Computed values

Crystal & Space group & Functional & Remark & E_form [eV/atom] \\
\hline
ordered Zr0.5Ti0.5Si2 & Amm2 & r2SCAN & - & -0.60 \\
ordered In0.5Ga0.5S0.375Se0.625 & Pm & PET-OMAD-S+D3(BJ) (machine-learned potential) & - & -0.52 \\
Sn2Si3Ge & Cm & PET-OMAD-S (machine-learned potential) & - & 0.09 \\
NiPtGeSi & Pmn21 & PBE & doubtful: it includes the strain energy of another functional's geometry & -0.47 \\
ordered MoS0.75Se0.5Te0.75 & Cm & r2SCAN+rVV10 & doubtful: it includes the strain energy of another functional's geometry & -0.68 \\
In8AlGaSb10 & Cm & r2SCAN+D4 & doubtful: it includes the strain energy of another functional's geometry & -0.21 \\
ordered Ge1.5Sn1.5N4 & C2 & MACE-MPA-0 (machine-learned potential) & - & 0.12 \\
Ge7Si5 & Cm & PBEsol & - & 0.03 \\